Computed values

## In4AsPSb2 in #16, 3 + 3 superlattice
PET-MAD-S 1.6 (machine-learned potential) results
bulk modulus: 51 GPa

## HfTiGe2Si2 in P2, 2 + 2 superlattice
PET-OMat-S (machine-learned potential) results
bulk modulus: 121 GPa

## Al3Ga3P4As2 in Cm, 1 + 1 superlattice
GFN1-xTB (tight binding) results
bulk modulus: 62 GPa

## cubic AlP
SevenNet-0 (machine-learned potential) results
bulk modulus: 86 GPa
lab value: bulk modulus 95 GPa

## FeMnPdNi in Pmmm
MACE-MPA-0 (machine-learned potential) results
bulk modulus: 150 GPa

## TaNbW2Mo2 in Aem2, 2 + 2 superlattice
SevenNet-l3i5 (machine-learned potential) results
bulk modulus: 253 GPa

## ordered PdSi0.5Ge0.5 in #26, 1 + 1 superlattice
PET-OMAD-S (machine-learned potential) results
bulk modulus: 147 GPa

## GeZrO4 in #7
SevenNet-l3i5 (machine-learned potential) results
bulk modulus: 186 GPa
lab value: GeZrO4 (I41/a): bulk modulus 238 GPa

## Fe4Co2AgAu in #47, 1 + 1 superlattice
PET-OMat-S (machine-learned potential) results
bulk modulus: 115 GPa

## HfNbSi2C4 in P3m1, 1 + 1 superlattice
PET-OMat-S (machine-learned potential) results
bulk modulus: 172 GPa

## PdPtBiSn in #187, 2 + 2 superlattice
PET-OMAD-S (machine-learned potential) results
bulk modulus: 113 GPa

## LaScTa2O8 in #8
SevenNet-l3i5 (machine-learned potential) results
bulk modulus: 84 GPa